{"compound": "tetragonal Pd7In", "space_group": "I4/mmm, tetragonal", "method": "LDA (VWN)", "density of states within about 0.2 eV of the Fermi energy [states/eV per atom]": 1.320}